DFT results

We ran r2SCAN+rVV10 on AlCl3 adsorbed on a full inhibitor layer of butanethiol (bound by BuSH → C4H9S* + ½ H2; 6.1 per nm²), less one molecule per cell, on clean Cu(111) (1.48 nm² supercell) (remark: the adsorbed precursor has a lower state, perhaps behind a barrier) and found that its shortest Al–H distance between the molecule and an inhibitor (Al in the molecule, H in the inhibitor) is 2.11 Å, its Al height of the precursor above the pristine layer's top heavy atom is 1.0 Å and its adsorbate net charge from Bader analysis is 0.01 e. When isopropoxodimethylaluminium adsorbed on a full inhibitor layer of acetylacetone (enol) (bound by Hacac → C5H7O2* + ½ H2; 2.7 per nm²) on clean W(110) (1.48 nm² supercell) is calculated with r2SCAN+rVV10, the shortest Al–H distance between the molecule and an inhibitor (Al in the molecule, H in the inhibitor) is 2.39 Å, the Al height of the precursor above the pristine layer's top heavy atom is 2.3 Å and the adsorbate net charge from Bader analysis is 0.00 e.